Calculated properties

Task: estimate the r2SCAN result for an indium atom occupying a germanium lattice site in Ti₂Ge (I4/mcm) (substituted fraction x = 1/8).
Answer: substitution energy 2.25 eV

Task: estimate the r2SCAN result for In₂BiO₅ (C2/c).
Answer: atomic volume 14.1 Å3/atom

Task: estimate the r2SCAN result for a (1 0 0)-oriented surface of Nb₃N (Pnma) (11.0 Å thin film).
Answer: density of electronic states g(E) within roughly 0.2 eV on either side of the Fermi level 0.573 states/eV per atom

Task: estimate the r2SCAN result for BiSbOS2 (Cm).
Answer: ΔEf -0.71 eV atom⁻¹